La-Au-Sn-Bi compound La₂Au₄SnBi (space group P3̄m1), (101̄1) facet, top layer Au, then Au; r2SCAN; vacuum work function 4.16 eV
nickel palladium silicide NiPdSi₂ (space group P2₁/m), (101̄) facet, top layer NiPd, then Si; r2SCAN; vacuum work function 4.72 eV
Eu3NbO6 (space group P21/c), (001) surface, ending in O over 2 Eu; r2SCAN; vacuum work function 1.70 eV
Sc-Ru-Al compound Sc₄Ru₃Al (space group R3̄m), (0001) facet, top layer Al, then Sc; r2SCAN; vacuum work function 3.85 eV
nickel tantalum sulfide Ni₂Ta₉S₆ (space group P6̄2m), (213̄0) facet, top layer S, then S (out of TaS), half a plane of Ta, 2 Ta (out of Ta₂S), NiTa, Ta, S, S, Ni and TaS; r2SCAN; vacuum work function 3.93 eV
zirconium copper germanide ZrCuGe₂ (space group P4/nmm), (112) facet, top layer Ge, then Zr₂Cu₂Ge₂; r2SCAN; vacuum work function 4.46 eV
Ca-Mg-Rh compound CaMg₂Rh (space group Pnma), (100) facet, top layer 2 Mg, then Rh; r2SCAN; vacuum work function 3.49 eV
Ho-Cu-Cd compound HoCu₄Cd (space group F4̄3m), (111) facet, top layer Ho, then Cu; r2SCAN; vacuum work function 3.28 eV